Computed values

r²SCAN+rVV10 gives the band of the O-H stretch of hydrogen-bonded OH bonded to Si (the higher in wavenumber of 2 such; one mode per cell) at the reacting site after the step Al-O-H* + Hf(NMe2)4 → Al-O-Hf(NMe2)3* + HNMe2 (earlier: AlMe3 monomer binds at O-H and loses Me as CH4, then H2O replaces the grafted group's Me with OH, releasing CH4 (twice)) on hydroxylated (101) face of α-cristobalite SiO₂ with 4.9 OH nm⁻² present as single silanols (1.6 nm² supercell) (remark: not checked against measurements; the product may have lower forms) an integrated IR absorption intensity per cell, polarised along the surface normal of 200 km/mol.